Simulation summary

| crystal | symmetry | case | functional | remark | result |
|---|---|---|---|---|---|
| the gas-phase dissociative ionization e⁻ + HfF3(OH) → HfF2(OH)⁺ + F + 2 e⁻ | - | - | PBE0-D3(BJ)//ωB97X-D3(BJ) | not checked against measurements | thermochemical reaction threshold ΔE(0 K) 14.22 eV |
| aqueous cleavage of the Si-Ge bond of Si(OSiH3)3-GeH3 (a cluster model of SiGe under its native oxide) by F⁻ | - | 3 extra explicit H2O, [etchant] = 1 M, associative pathway | r²SCAN-D4/SMD//B3LYP-D4 | this method missed its lab check; in ωB97M-V/SMD it lies below a neighboring minimum, so is no barrier from that side | Gibbs free energy of the first transition state (Si-F bond formation) relative to the separated reactants at 25 °C 37.2 kJ/mol |
| threefold-coordinated Si atom (O_3≡Si•) near the interface of SiO2 on polar 4H-SiC faces | - | 4.6 Å into the amorphous SiO2 from interface 1, the Si face, (0001), of 4H-SiC against SiO2, total charge 0, reaction: Si• + H2O → Si-OH + H | LC-ωPBE | one path at one site in one model; not checked against measurements | energy change of the reaction (products minus reactants) -0.55 eV |
| SiO2 on Si(001) (model 3) | - | Si dangling bond (backed by three Si, a centre of the Pb family) near the interface, 0.9 Å into the Si from interface 1, total charge 0, reaction: Si• + H2 → Si-H + H | HISS | one path at one site in one model; the released atom ends up bonded, not free; the same calculation in HSE06 missed its lab check | E_a (forward) 1.08 eV; reverse reaction barrier 0.51 eV; energy change of the reaction (products minus reactants) 0.57 eV |
| free-standing 1T-ZrS2 monolayer with S at the Zr site | - | - | r²SCAN+rVV10 + spin-orbit coupling | an unsure charge correction; such values missed their lab check | trap level E_t − E_v (+2/0) -0.17 eV; trap depth E_c − E_t (+2/0) 1.67 eV; charge-state transition energy E(+2/0) on the absolute vacuum scale -6.93 eV |
| the gas-phase reaction ZnEt2(OH2) → ZnEt2 + H2O | - | - | CCSD(T)//PBE0-D3(BJ) | not checked against measurements | BDE_298 22.0 kJ/mol |
| freestanding (010)-oriented HfO2 thin film 6 cation layers thick, cut from the ferroelectric orthorhombic Pca2_1 phase | - | polar axis: c, adsorbed HF: 2 per face, cell area: 26 Å² | r²SCAN+rVV10 | not checked against measurements | mean metal–ligand bond distance ⟨d⟩ in metal layer 1 numbered from the surface and averaged over the two faces 2.102 Å; mean metal–ligand bond distance ⟨d⟩ in metal layer 2 numbered from the surface and averaged over the two faces 2.132 Å; mean metal–ligand bond distance ⟨d⟩ in metal layer 3 numbered from the surface and averaged over the two faces 2.131 Å |
| Ru at the Σ5 (310)[001] symmetric tilt grain boundary in fcc Cu | - | one solute atom per 0.81 nm² | DFT-PBEsol | only its sign in r2SCAN was checked against measurements | free-surface minus interface segregation energy per solute atom (Rice-Wang, negative = embrittling), with the solute at its as-cleaved surface site 1.03 eV |
| a vacancy of Ta in amorphous Ta36Si14N50 | - | mean over sites | RPBE on r²SCAN geometries | not checked against measurements; a learned potential made the glass; only 1 site gave a value; sites were chosen for an easy hop of the host's atom | activation barrier for an adjacent Ta atom to fill the vacancy 1.01 eV |
| Ga6LaPd | P4/mmm | r²SCAN geometry | LAK + Boltzmann transport with a constant mean free path | the same calculation in r2SCAN missed its lab check; so anisotropic that a polycrystal's value can lie far from the mean | initial slope dρ_H/dB of the ordinary Hall resistivity for B ∥ a at 295 K (negative if electron-like) 9.06 ×10⁻¹⁰ m³/C; weak-field ordinary Hall constant at 295 K for a c-axis field (positive if hole-like) 4.44 ×10⁻¹⁰ m³/C; ordinary R_H at 295 K (low-field limit, directional average, negative if electron-like) 7.52 ×10⁻¹⁰ m³/C |
| the gas-phase ion-pair formation e⁻ + AsO2I → AsO2⁻ + I⁺ + e⁻ | - | - | PBE0-D3(BJ)//ωB97X-D3(BJ) | not checked against measurements | thermochemical reaction threshold ΔE(0 K) 8.58 eV |
| cubic MgO (100) slab model (rock salt, Fm-3m, 12 cation layers, no substrate) | - | before adsorption | one-shot HSE06 on r²SCAN+rVV10 orbitals and geometries | this method missed its lab check; the k-mesh can miss a band edge | ionisation energy from the bulk band edge (mean of both faces) 6.22 eV |
| reaction AlH3(N(CH3)3)* → AlH3* + N(CH3)3* on Al-terminated γ-TiAl(110) | - | - | optB88-vdW//rev-vdW-DF2 | this method puts whole depositions too far uphill | reaction energy with each species adsorbed separately 0.22 eV |
| IrO2 | P42/mnm | diffusion of interstitial Al | HSE06 on r²SCAN geometries | not checked against measurements; a hybrid on so coarse a k-mesh is unreliable in a metal | diffusion barrier along [001] 0.48 eV |
| HfB2 | P6/mmm | slip by 1/3[11-20] on (0001), between atomic planes 1.74 Å apart | LDA on r²SCAN geometries | not checked against measurements | γ_usf with in-plane atomic positions held fixed and relaxation along the plane normal 3835 mJ/m² |
| SiC | P63mc | Sn on Si's site at the Si core of the basal 90° Shockley partial, 4H polytype, Burgers vector 1/3⟨1-100⟩, line along ⟨11-20⟩, glide plane (0001), core structure: glide set, with the double-period reconstruction, one defect per 12.3 Å of line | HSE06 on r²SCAN geometries | the same calculation in r2SCAN missed its lab check in Si | E_b to the dislocation (q = 0, E_b > 0 attractive) 0.92 eV |